DFT results

At the r2SCAN+D3(BJ) level, HgTeSeS in C2/m (remark: doubtful: the cell and its end members may not have kept one structure) shows an energy of mixing ΔE_mix (reference states: HgTeSe2 and HgTeS2, both in space group C2/m) of 3.596 meV per atom.